LaRh<sub>2</sub>Sn<sub>4</sub> (Pnma, #62) by DFT (r2SCAN) => magnetic moment per atom 0.0 Bohr magnetons per atom
α-sodium cobalt oxide by r2SCAN+rVV10 => magnetic moment per atom 0.0 Bohr magnetons per atom
IrPTe (Pbca) by DFT (r2SCAN) => magnetic moment per atom 0.0 Bohr magnetons per atom
Ag2In2GeSe6 (Cc) by r2SCAN+rVV10 => magnetic moment per atom 0.0 Bohr magnetons per atom
Ba<sub>2</sub>YInSe<sub>5</sub> (Cmc2<sub>1</sub>, #36) by r2SCAN+rVV10 => magnetic moment per atom 0.0 Bohr magnetons per atom
Cr<sub>3</sub>Nb<sub>5</sub>Se<sub>20</sub> (Pm, #6) by r2SCAN+rVV10 (remark: the magnetic order is undecided) => magnetic moment per atom 0.3 Bohr magnetons per atom
Mn<sub>5</sub>Zn<sub>2</sub>Si (I4/mmm, #139) by DFT (r2SCAN) (remark: the magnetic order is undecided) => magnetic moment per atom 0.9 Bohr magnetons per atom
NiIn<sub>31</sub>Sn<sub>16</sub>Se<sub>16</sub> (P2, #3) by r2SCAN+rVV10 (remark: the magnetic order is undecided) => magnetic moment per atom 0.0 Bohr magnetons per atom
As<sub>4</sub>Se<sub>3</sub> (tetraarsenic triselenide) (R-3m, #166) by r2SCAN+D4 => magnetic moment per atom 0.0 Bohr magnetons per atom
Sr<sub>2</sub>NiRh (Amm2, #38) by DFT (r2SCAN) => magnetic moment per atom 0.0 Bohr magnetons per atom
CaAuGe (Pnma, #62) by DFT (r2SCAN) => magnetic moment per atom 0.0 Bohr magnetons per atom
V<sub>2</sub>MoRu (Fm-3m, #225) by DFT-PBEsol => magnetic moment per atom 0.0 Bohr magnetons per atom
BaNi<sub>3</sub>Si<sub>2</sub> (P6<sub>3</sub>/mmc, #194) by DFT (r2SCAN) => magnetic moment per atom 0.0 Bohr magnetons per atom
Sc2ZnGa5 (P4/mmm) by DFT (r2SCAN) => magnetic moment per atom 0.0 Bohr magnetons per atom
La<sub>2</sub>MgSb<sub>4</sub> (P-4m2, #115) by r2SCAN+rVV10 => magnetic moment per atom 0.0 Bohr magnetons per atom
Mg<sub>2</sub>SnSe<sub>4</sub> (I-4, #82) by r2SCAN+rVV10 => magnetic moment per atom 0.0 Bohr magnetons per atom
Cu<sub>6</sub>Zn<sub>3</sub>Al (P2<sub>1</sub>/m, #11) by DFT (r2SCAN) => magnetic moment per atom 0.0 Bohr magnetons per atom
LaFeIrSi<sub>2</sub> (I-4m2, #119) by DFT (r2SCAN) => magnetic moment per atom 0.0 Bohr magnetons per atom
CuAu-ordered copper indium diselenide by DFT (r2SCAN) => magnetic moment per atom 0.0 Bohr magnetons per atom
Mg4Cd11SnTe16 (I-42m) by HSEsol => magnetic moment per atom 0.0 Bohr magnetons per atom
Th<sub>2</sub>Zn<sub>2</sub>Te (R-3m, #166) by DFT (r2SCAN) => magnetic moment per atom 0.0 Bohr magnetons per atom
Tl2Ca3Cl8 (C2/m) by DFT (r2SCAN) => magnetic moment per atom 0.0 Bohr magnetons per atom
Na2ZnSiSe4 (I-4) by r2SCAN+rVV10 => magnetic moment per atom 0.0 Bohr magnetons per atom
PbTeO3 (P41) by r2SCAN+rVV10 => magnetic moment per atom 0.0 Bohr magnetons per atom